1. Fe3Co4Ni8Ga in I4/mmm, tetragonal: DFT (r2SCAN) largest local moment 3.04 μB, volume magnetization μ_0M 1.34 T, magnitude of the spin polarisation P at the Fermi energy 55 %, ferromagnetic stabilization energy relative to the lowest competing magnetic order 76 meV per magnetic atom